Computed values

formula  space group  case  functional  remark  result
Ba₃Te₂O₉  P6₃/mmc  nitrogen dopant on an oxygen site  r2SCAN, against HSE06's band edges  -  EC − ED 3.71 eV; deepest defect level measured from the nearest band edge 2.20 eV; energy of the defect's acceptor level (E_VBM = 0) 2.29 eV; defect capture barrier Eb (classical) 0.34 eV; peak position of the acceptor luminescence band 1.22 eV
δ′-SrSiO₃  -  magnesium in an interstitial position  r2SCAN, against HSE06's band edges  -  EC − ED 1.94 eV; deepest defect level measured from the nearest band edge 1.94 eV
X2 phase Y₂SiO₅  -  antimony dopant on a silicon site  r2SCAN, against HSE06's band edges  -  EC − ED 3.06 eV; energy of the defect's acceptor level (E_VBM = 0) 3.45 eV; deepest defect level measured from the nearest band edge 3.06 eV; peak emission energy Eem of the defect 1.97 eV; defect capture barrier Eb (classical) 0.69 eV
BeZnSi2As4  I-4  As on Si's site  r2SCAN, against HSE06's band edges  -  EC − ED 0.82 eV; energy of the defect's acceptor level (E_VBM = 0) 1.39 eV; deepest defect level measured from the nearest band edge 0.82 eV
monoclinic Ga₂O₃  -  iridium dopant on a gallium site  r2SCAN, against HSE06's band edges  -  EC − ED 1.75 eV; deepest defect level measured from the nearest band edge 1.75 eV
Zn₂CdS₃  Cc  zinc monovacancy  r2SCAN, against HSE06's band edges  -  EC − ED 2.25 eV; deepest defect level measured from the nearest band edge 1.21 eV
CO₂-I  -  phosphorus dopant on an oxygen site  r2SCAN+rVV10, against HSE06's band edges  relaxed again to a volume 8% smaller than its try's  EC − ED 6.23 eV; energy of the defect's acceptor level (E_VBM = 0) 5.92 eV; deepest defect level measured from the nearest band edge 2.82 eV; peak emission energy Eem of the defect 5.53 eV; defect capture barrier Eb (classical) 19.66 eV
MoNb₂O₈  P1  antimony dopant on a molybdenum site  r2SCAN, against HSE06's band edges  -  EC − ED 2.26 eV; energy of the defect's acceptor level (E_VBM = 0) 1.12 eV; deepest defect level measured from the nearest band edge 1.12 eV; peak emission energy Eem of the defect 0.98 eV; defect capture barrier Eb (classical) 0.20 eV
brookite TiO2  Pbca  interstitial H  r2SCAN, against HSE06's band edges  -  EC − ED 0.12 eV; deepest defect level measured from the nearest band edge 0.12 eV; formation energy of H_i⁺ at the VBM relative to H₂ gas -2.25 eV
SiO₂  Pm3̄m  nitrogen dopant on a silicon site  r2SCAN, against HSE06's band edges  -  EC − ED 5.53 eV; energy of the defect's acceptor level (E_VBM = 0) 4.19 eV; deepest defect level measured from the nearest band edge 3.19 eV
BeCN₂  I4̄m2  phosphorus in an interstitial position  r2SCAN, against HSE06's band edges  -  EC − ED 2.72 eV; energy of the defect's acceptor level (E_VBM = 0) 2.29 eV; deepest defect level measured from the nearest band edge 2.29 eV
ordered Ta₀.₅Nb₀.₅O₂  C2/m  bromine in an interstitial position  r2SCAN, against HSE06's band edges  -  EC − ED 0.68 eV; energy of the defect's acceptor level (E_VBM = 0) 0.31 eV; deepest defect level measured from the nearest band edge 0.31 eV